DFT results

We ran r²SCAN+rVV10 on the reaction Al (adatom) + Si (top layer) → Al (top layer) + Si (adatom) (an adatom's exchange into the top layer) on bare Si(001)-(2×1) surface, biaxial strain +1.5% (surface cell area 2.44 nm²) (remark: not checked against measurements; a bare dimer is flat rather than buckled in some state; on this stretched face a flat dimer may be lower) and found that its energy change of the reaction is 0.27 eV and its reaction energy for forming the product at the most favorable site found is 0.17 eV. When the reaction Ge2H6 → GeH2(GeH3)* + H* on Si0.5Ge0.5(100)-(2×1), with one Cl on each dimer atom (1.22 nm² cell) is calculated with HSE06-D3(BJ)//r²SCAN+rVV10 (remark: not checked against measurements; one random arrangement of the alloy), the reaction energy from the separated reactants to the adsorbed products is 0.01 eV. We ran r²SCAN+rVV10 on the reaction nPrCOOH → C4H7O2* + H* (by C-H scission; nPrCOOH = butanoic acid) on bare Mo(110) surface (1.12 nm² surface unit cell) (remark: not checked against measurements) and found that its ΔEr for forming the adsorbed products from the non-interacting reactants, with the surface annealed is -2.21 eV. We ran RPBE//rev-vdW-DF2 on *RhF₆ + *AlI₃ → *RhF₅ + *AlFI₃ on the mixed Al/Rh-terminated RhAl(110) surface (remark: this method puts whole depositions too far uphill; an adsorbate has partly split) and found that its reaction energy with each species adsorbed separately is -4.32 eV. When the dissociation step SiH(a) → H(a) + Si(a) on a C54-type TiSi₂(111) slab terminated by Si is calculated with rev-vdW-DF2 (remark: not checked against measurements; the surface itself rearranges), the reaction energy with each species adsorbed separately is -0.05 eV. When BI₂* → BI* + I* on Cu(111) is calculated with rev-vdW-DF2 (remark: not checked against measurements), the reaction energy with each species adsorbed separately is -0.61 eV. We ran optB88-vdW//r²SCAN+rVV10 on the reaction AlMe2(OiPr) → AlMe(OiPr)* + Me* (AlMe2(OiPr) = isopropoxodimethylaluminium) at a full inhibitor layer of aniline (bound by aniline → C6H6N* + ½ H2; 1.9 per nm²), less one molecule per cell, on bare Ru(0001) surface (1.57 nm² surface unit cell) (remark: not checked against measurements) and found that its reaction energy from the separated reactants to the adsorbed products is -2.20 eV. We ran rev-vdW-DF2 on the elementary step CH₃CH(CH₃)NCH₂* → CH₃CH(CH₃)NCH* + H* at the Al/Co-terminated (110) surface of CoAl (remark: not checked against measurements) and found that its reaction energy with each species adsorbed separately is -0.55 eV.